Simulation summary

## alpha-quartz SiO2 [P3221], Ge on Si's site next to interstitial O, in its lowest form at each charge
hybrid DFT (HSE06) results
remark: the supercell may bias an open shell's anisotropy; it may have changed its form; not checked against measurements
(0/-1) charge transition level above the VBM at +2% biaxial strain in the (001) plane: 3.618 eV

## hafnium silicate [I41/amd], La replacing Hf adjacent to interstitial H, lowest-energy structure taken separately for each charge
hybrid DFT (HSE06) results
remark: the supercell may bias an open shell's anisotropy; a charge isn't stable at this strain; not checked against measurements
(+1/0) charge transition level above the VBM at +2% biaxial strain in the (001) plane: 0.068 eV